Simulation summary

GGA-PBEsol gives Au substituting for Cu in stannite Cu2CdGeSe4 (space group I-42m) (25% Au) a lattice parameter along the a axis of 5.786 angstrom, a cell parameter along the c axis of 11.14 angstrom, a ⟨d⟩ from the doped site to its 4 NNs of 2.553 angstrom and a per-atom volume change ΔV/V0 of 3.062 %.